Computed values

At the r²SCAN level, the neutral V_{P} defect in ordered LaNiSb0.5P0.5 (P-6m2) (pure-element reservoirs, 24-atom supercell) shows an E_form of 4.18 eV. At the r²SCAN level, a neutral Al vacancy (next to 8 Al, 1 Mo, 1 Ti and 2 W) in TiWMoAl9 (Fmm2) (36-atom cell) shows a mean outward relaxation of the nearest neighbours around the defect of -0.028 Å and a maximum change in position of a host atom of 0.080 Å. At the GGA-PBEsol level, the Ge_{Ga} defect (site 4 of 7) in ordered Ga0.875Al0.125P0.25Sb0.75 (Cm) (1-in-21 replacement) shows a calculated energy of the lowest unoccupied state relative to the highest occupied state of 0.000 eV. At the r²SCAN level, the neutral V_{Br} defect in a sheet of Br2 F1 Y1 (calculated in a cell of 36 atoms) (remark: doubtful) shows an electron affinity of 3.50 eV. At the vdW-DF2 level, the neutral B_{i} defect in As1 Ba2 Ge1 Pd6 (R-3m) (calculated in a cell of 30 atoms) shows a near-Fermi-level density of states (DOS, window half-width ≈ 0.4 eV) of 0.372 states/eV per atom. According to GGA-PBEsol, Al2 Ge1 Se1 (110) (I-42d) (4.1 Å thick film) has an electron affinity of 3.90 eV. According to mTASK, Bi1 Te4 Tl5 (C2/m) has a hole effective mass mh* harmonically averaged over directions of 0.339 m₀. At the GGA-PBEsol level, Cu1 Si4 Zr2 (001) (Cmcm) (9.2 Å thick film) shows an E_surf of 2.02 J/m^2. At the GGA-PBEsol level, Ge8 Ni1 Pd3 (C2) shows a near-Fermi-level density of states (DOS, window half-width ≈ 0.4 eV) of 0.356 states/eV per atom. At the r²SCAN level, Fe5 Ni7 (100) (C2/m) (5.3 Å thick film) shows a total magnetic moment per atom of 1.73 Bohr magnetons per atom. At the HSE06 level, the neutral V_{Mg} defect (13-fold site) in Cu1 Ga2 Mg6 (P-62m) (pure-element reservoirs, 27-atom supercell) (remark: doubtful: it includes the strain energy of another functional's geometry) shows an E_form of 0.90 eV. At the GGA-PBEsol level, the neutral Hf_{Fe} defect (site 2 of 3) in Fe5 Hf6 Ni1 (Immm) (pure-element reservoirs, 24-atom supercell) shows an E_form of 2.69 eV.